DFT results

PBEsol predicts that In6NSbP2As2 (#8) has a calculated energy band gap of 0.00 eV.

HLE17 predicts that CsKPdH2 (#107) has an electron effective mass m* of 0.51 m_e.